Simulation summary

| crystal | symmetry | system | theory | remark | result |
|---|---|---|---|---|---|
| polar dissociation of an isolated FeO(OH) molecule to Fe(OH)⁺ and O⁻ by electron impact | - | - | CCSD(T)//ωB97X-D3(BJ) | not checked against measurements; some of this molecule's thresholds have a large triples correction; a ground state's spin is unsure | thermochemical threshold energy at 0 K 10.96 eV |
| tetragonal ZrO<sub>2</sub> (zirconium dioxide) | P4<sub>2</sub>/nmc | Zr-site Ba | r²SCAN with HSE06 band edges | a further charge may be stable | highest stable charge 0.00 e; lowest stable charge -2 e |
| theta-aluminum oxide | - | Al-site Si paired with the Al vacancy, most stable configuration of each charge state | DFT-HSE06 | not checked against measurements | lowest principal value of the elastic dipole (positive if it expands the crystal) (charge -2, Fermi level at the valence band top) -19.2 eV; middle principal value of the elastic dipole (positive if it expands the crystal) (charge -2, Fermi level at the valence band top) 0.8 eV; highest principal value of the elastic dipole (positive if it expands the crystal) (charge -2, Fermi level at the valence band top) 6.6 eV |
| clean Si(001)-2×1 | - | reaction SiH3Cl(g) → SiH2Cl* + H* (dissociative adsorption) at the two atoms of one dimer (bare Ge and bare Ge), 2.36 nm² cell | transition-state theory on r²SCAN+rVV10 | this method missed its lab check on barriers | log10 of the rate of crossing the barrier in s⁻¹ (from the gas at 1 Torr, per free site, 400 °C) 1.3; log10 of the rate of crossing the barrier in s⁻¹ (from the gas at 1 Torr, per free site, 600 °C) 1.5; log10 of the rate of crossing the barrier in s⁻¹ (from the gas at 1 Torr, per free site, 800 °C) 1.7; log10 of the rate of crossing the barrier in s⁻¹ (from the gas at 1 Torr, per free site, 1000 °C) 1.8; log10 of the rate constant of crossing the barrier in s⁻¹ (from the adsorbed state, 400 °C) 8.4; log10 of the rate constant of crossing the barrier in s⁻¹ (from the adsorbed state, 600 °C) 9.1 |
| the gas-phase abstraction Al(CH3)2Cl + OH → Al(CH2)(CH3)Cl + H2O | - | - | ωB97X-D3(BJ) | - | activation entropy at 298 K and 1 bar (from separated reactants, doublet path) -151.6 J/(mol K); zero-point contribution to the activation enthalpy (from separated reactants, doublet path) 0.4 kJ/mol |
| slab model of the tetragonal Hf<sub>0.5</sub>Zr<sub>0.5</sub>O<sub>2</sub> (110) surface (P42/nmc, free-standing, 6 cation layers) | - | indexed using lattice parameters 3.6, 3.6 and 5.2 Å, alternating planes of hafnium and zirconium, uptake of 1 HF per 26 Å² cell on each face | HSE06 on r²SCAN+rVV10 geometries | this method missed its lab check; it may have no barrier to the lower form; sensitive to the arrangement of H; only metastable; the k-mesh can miss a band edge | ionisation energy (from the bulk band edge, mean of both faces) 8.88 eV |
| gas-phase dissociative ionization e⁻ + GeMe(OH) → GeMe + OH⁺ + 2 e⁻ | - | - | CCSD(T)//ωB97X-D3(BJ) | not checked against measurements | thermochemical threshold energy at 0 K 17.36 eV |
| gallium- and lanthanum-codoped wurtzite AlN, with 4.17% and 4.17% of cation sites occupied, respectively | - | zero pressure, one Al<sub>44</sub>Ga<sub>2</sub>La<sub>2</sub>N<sub>48</sub> SQS, single-domain state | DFT-HSE06 | the same calculation in r2SCAN+rVV10 missed its lab check | piezoelectric constant d33 5.6 pm/V; piezoelectric constant d31 -2.4 pm/V; piezoelectric constant d15 -3.9 pm/V; piezoelectric constant d33,f of a clamped film (along c) 4.16 pm/V |
| shorted TiC/BaTiO<sub>3</sub>/TiC ferroelectric capacitor (tetragonal P4mm film, all layers (001)-oriented) | - | 16 cation planes thick, ending in TiO2 below and BaO above, rock-salt TiC strained to fit the film, abrupt single-domain model, at the top electrode | PBEsol with a finer k-mesh on r²SCAN+rVV10 geometries | the same calculation in r2SCAN+rVV10 missed its lab check; the electrode is strained by up to 8.2%; a band edge may be pinned at the Fermi level; sensitive to the k-mesh; carriers spilled into the film in r2SCAN+rVV10, so barriers and fields reflect a pinned band edge, not the interface; includes any change in the interface's bonding | change in the electron barrier on polarization switching (pointing away from the electrode minus toward it) -0.31 eV |
| gas-phase dissociative ionization e⁻ + Se(SiMe3) → Se⁺ + SiMe3 + 2 e⁻ | - | - | B2GP-PLYP-D3(BJ)//ωB97X-D3(BJ) | not checked against measurements | thermochemical threshold energy at 0 K 13.05 eV |
| Rh growth on Rh(111) by thermal ALD from (1,3-cyclohexadiene)(ethylcyclopentadienyl)rhodium, O<sub>2</sub> and H<sub>2</sub> dosed in that order | - | doses: 10 Pa for 2 s then 100 Pa for 10 s then 100 Pa for 10 s, with 5 s purges, chd: 1,3-cyclohexadiene | a mean-field microkinetic model on rev-vdW-DF2 (worse than guessing on published processes) | this model missed its lab check; the model has no sink for the precursor's carbon, so any that stays limits growth; the precursor may go on decomposing, so the real window may end far lower; the film may be impure | lowest temperature of the ALD window (scanned from 50 to 400 °C) 125 °C |
| hexagonal WC (tungsten carbide) | P-6m2 | free-standing 4.12 nm thick (0001) film, 29-atomic-layer slab with two W-terminated surfaces | DFT-r2SCAN | this method missed its lab check on elements' work functions | work function 5.13 eV |